Computed values

CuPtF6 (space group P-1)
functional: HSE06
electronic dielectric constant: 2.95
refractive index (RI): 1.72
linear birefringence: 0.048
reflectivity below the band gap: 0.070
high-frequency polarizability α∞: 9.09 Å³ per formula unit

tetragonal NaNdO2 (space group I41/amd, tetragonal), absolute temperature 600 K
functional: r2SCAN
ω at 50% κph accumulation: 55 cm⁻¹
ω at 90% κph accumulation: 239 cm⁻¹

cubic K2Sn2O3, absolute temperature 300 K
functional: r2SCAN
median free path of the heat carriers: 22 nm
median group velocity vg of the heat carriers: 1.9 km s⁻¹
median τ of heat-carrying phonons: 11 ps

orthorhombic Cs2CdTe2 (space group Ibam, orthorhombic), absolute temperature 300 K
functional: r2SCAN+rVV10
v_median of heat carriers along the axis of largest κ: 1.1 km s⁻¹
median τph (heat carriers, highest-κ direction): 7.2 ps

hexagonal YTaB4 (space group P6/mmm, hexagonal)
functional: r2SCAN
ωp: 4.7 eV
r.m.s. band velocity at the Fermi level: 0.78 ×10⁶ m/s
density of states at the Fermi level for both spins: 0.14 per eV per atom
λ: 0.21
electron–phonon transport coupling constant λtr: 0.21
λtr-weighted median phonon energy: 53 meV

Heusler Ni2NbAl, Nb 3d core level, reference: niobium, in space group 229
functional: r2SCAN
electron binding energy with the Fermi level taken as zero: 203.51 eV
core-electron binding energy shift (ΔCEBE): 1.21 eV
initial-state contribution to the core-level shift: 1.27 eV
screening correction to the initial-state core-level shift: -0.06 eV

monoclinic Ni19Ge12 (space group C2, monoclinic)
functional: r2SCAN
√⟨u²⟩ per Cartesian component for Ni at 0 K: 0.044 Å
√⟨u²⟩ per Cartesian component for Ge at 0 K: 0.041 Å

CaV3O7 (space group Pnma)
functional: r2SCAN+U
√⟨u_a²⟩ of O at 298 K: 0.103 Å
rms displacement of O along the b axis at 298 K: 0.097 Å
u_rms,∥c(O, 298 K): 0.099 Å

orthorhombic Mg2InPN4 (space group Pmn21, orthorhombic), hole carriers
functional: r2SCAN + SOC
thermoelectric power at 600 K and a carrier density of 1e+18 cm⁻³: 736 uV/K
thermoelectric power at 600 K and a carrier density of 1e+19 cm⁻³: 538 uV/K
thermoelectric power at 600 K and a carrier density of 1e+20 cm⁻³: 340 uV/K
thermoelectric power at 600 K and a carrier density of 1e+21 cm⁻³: 147 uV/K

BaBiCuSe3 (space group P21/m)
functional: r2SCAN and r2SCAN+rVV10
highest LO frequency of the IR-active modes: 192 cm⁻¹

MnGa2S4 (space group I-4), at 600 K
functional: r2SCAN
lattice thermal conductivity (κl) along [100]: 4.5 W/mK
lattice thermal conductivity along the b axis: 4.5 W/mK
lattice part of the thermal conductivity along c: 6.5 W/mK

L12 LaTl3 (space group Pm-3m, cubic)
functional: r2SCAN
median phonon energy weighted by contribution to the resistivity at 77 K: 6.6 meV

trigonal BaMoSbO6 (space group P312, trigonal), absolute temperature 600 K
functional: r2SCAN+U
cubic anharmonic force as a percentage of the harmonic force at classical thermal displacements: 21
four-phonon percentage of the total scattering rate of heat-carrying phonons: 12
percentage of lattice thermal conductivity from wave-like tunnelling: 23

chalcopyrite CuBSe2, absolute temperature 600 K
functional: r2SCAN
phononic part of the thermal conductivity: 3.4 W/mK
lattice thermal conductivity without isotope scattering: 3.5 W/mK
polycrystalline lattice thermal conductivity (100 nm grain size): 2.3 W/mK
phonon thermal diffusivity: 1.5 mm²/s
CV/V: 2.34 MJ/(m³ K)
mode-heat-capacity-weighted average anharmonic linewidth as a percentage of frequency: 3.1

orthorhombic Ba2Si (space group Pnma, orthorhombic)
functional: r2SCAN
mean force-constant self-term for Ba: 45 N/m
mean force-constant self-term for Si: 50 N/m

tetragonal LaAlGe (space group I41md, tetragonal)
functional: r2SCAN + SOC
remark: The undoped crystal's own electrons and holes change the coefficient by 10 μV/K or more up to 10²⁰ per cm³ at 300 K, up to 10²¹ at 600 K and up to 10²¹ at 900 K, and the second set's often at heavier doping and lower temperature too. Those values, of which some even have their sign reversed, hang on the overlap, and on giving electrons and holes the same relaxation time. r2SCAN can close a real gap. HSE06 gives these bands no gap
thermopower S (undoped, T = 300 K): -8 uV/K
thermopower S (undoped, T = 600 K): 1 uV/K
thermopower S (undoped, T = 900 K): -2 uV/K